* YGa4AlN6 in P3m1, carbon-for-nitrogen substitution (site 6 of 6), 16.7% C-doped: DFT (r2SCAN) (remark: doubtful) total magnetic moment per cell 0.360 μ_B, largest atomic spin magnetic moment 0.088 μ_B
* RbTlO in P4/nmm, chlorine-for-oxygen substitution, 1 of 8 replaced: PBE+D4 (remark: doubtful: the moment doesn't fit the electron count, so bands are partly filled on this k-mesh) total magnetic moment per cell 0.546 μ_B, largest atomic spin magnetic moment 0.109 μ_B
* ordered CuIn0.5Al0.5O2 in P-3m1, neutral copper-on-indium antisite, 32 atoms per supercell: DFT (PBEsol) (remark: doubtful: the moment doesn't fit the electron count, so bands are partly filled on this k-mesh) total magnetic moment per cell 1.658 μ_B, largest atomic spin magnetic moment 0.686 μ_B
* beta-Si3N4, germanium-for-nitrogen substitution (site 1 of 2), 1 of 16 replaced: vdW-DF-cx (remark: doubtful) total magnetic moment per cell 0.500 μ_B, largest atomic spin magnetic moment 0.226 μ_B
* α-Cr2O3, neutral interstitial lithium atom, 40 atoms per supercell: DFT (r2SCAN) (remark: doubtful) total magnetic moment per cell 0.000 μ_B, largest atomic spin magnetic moment 2.312 μ_B
* beta-Li3AsO4, nitrogen-for-oxygen substitution (site 3 of 3), 1 of 16 replaced: DFT (r2SCAN) total magnetic moment per cell 1 μ_B, largest atomic spin magnetic moment 0.574 μ_B
* rhombohedral LaOF, neutral vacant fluorine site, 24 atoms per supercell: r²SCAN+rVV10 total magnetic moment per cell 1 μ_B, largest atomic spin magnetic moment 0.044 μ_B
* rock-salt KCl in Fm-3m, neutral vacant chlorine site, 32 atoms per supercell: B3LYP (remark: doubtful) total magnetic moment per cell 1 μ_B